Calculated properties

1. Co2 Cr1 Ni9 (P4/mmm, No. 123): DFT-PBEsol electronic density of states near the Fermi level (within about 0.4 eV) 1.421 states/eV per atom, spin polarisation of the electronic states near the Fermi level -35.85 %, highest spin magnetic moment among all atomic sites 1.784 Bohr magnetons